2H-silicon carbide in P6₃mc, (101̄0) surface, film thickness: 5.4 Å, termination: H by r2SCAN (remark: doubtful: it includes the strain energy of another functional's geometry) -> surface energy γ relative to the bulk crystal and gas-phase H₂ -0.003 J/m2
germanium-I, (111) surface, film thickness: 9.9 Å, termination: H by PET-OMat-S (machine-learned potential) -> surface energy γ relative to the bulk crystal and gas-phase H₂ 0.217 J/m2